Computed values

Ta3WMo2(100) (space group #65), 11.5 Å thin film
functional: HSE06
vacuum work function: 4.91 eV

Mn4Fe7RhSi4 (space group #215)
functional: PET-OMat-S (machine-learned potential)
volume per atom: 11.1 Å³ per atom

BiAlO3 (space group #99), substitutional Ti impurity at the Al site (Ti(Al)), 1 of 8 replaced
functional: DD-r2SCANH
calculated widest gap in the density of states around E_F: 2.372 eV
calculated highest occupied to lowest unoccupied eigenvalue gap: 0.957 eV
total spin magnetic moment of the cell: 1 μ_B
maximum local spin moment: 0.658 μ_B

HfTa2Nb2(10-10) (space group #166), 10.9 Å thin film
functional: r2SCAN
calculated band gap: 0.00 eV

B11 TiAu (space group #129)
functional: GAM
DOS within ~0.4 eV of E_F: 0.592 states/eV per atom

Au3In2Bi (space group Cmcm)
functional: PBEsol
compression modulus: 86 GPa

LuCuO2 (space group #194), substitutional Ti impurity at the Lu site (Ti(Lu)), 1 of 8 replaced
functional: r2SCAN
remark: doubtful: the run may have ended in a false, metastable or unconverged electronic or spin state
ΔE_sub: 2.46 eV

AcCd2BiO6 (space group #146), substitutional Au impurity at the Cd site (Au(Cd)) (site 2 of 2), 1 of 6 replaced
functional: r2SCAN
ΔE_sub: 3.33 eV

LiCaCl3 (space group #161), neutral Li-on-Ca antisite (Li(Ca)), 40-site supercell
functional: TASK
total spin magnetic moment of the cell: 0.929 μ_B
maximum local spin moment: 0.090 μ_B

La8Pt4Pd12Al15Ni (space group #119)
functional: HSE06
DOS within ~0.4 eV of E_F: 0.583 states/eV per atom

Pd5InSb (space group P4/mmm), Co substituting for Pd (12-fold site), 1 in 20
functional: AM05
remark: doubtful: it includes the strain energy of another functional's geometry
ΔE_sub: 1.65 eV

Ti10Al3Sb3 (space group #189), neutral Sb-on-Al antisite (Sb(Al)), 32-site supercell
functional: r2SCAN
average nearest-neighbor outward relaxation at the defect site: 0.055 Å
maximum change in position of a host atom: 0.128 Å

Cs2TlMnCl6(110) (space group #225), 11.2 Å thin film
functional: r2SCAN
vacuum work function: 5.61 eV

Li2Ba2SbBi(11-20) (space group #187), 7.4 Å thin film
functional: r2SCAN+D4
calculated smallest direct gap: 0.468 eV

Mo3RuCo2Si3 (space group #156)
functional: HSE06
DOS within ~0.2 eV of E_F: 0.409 states/eV per atom

IrRhAl6 (space group #12)
functional: PET-MAD-S 1.6 (machine-learned potential)
volume per atom: 15.3 Å³ per atom